Computed values

Crystal  Space group  Functional  Lowest zone-centre optic mode frequency (negative when imaginary) [cm^-1]
LuScNb2O8  Cm  MACE-MPA-0 (machine-learned potential)  72.89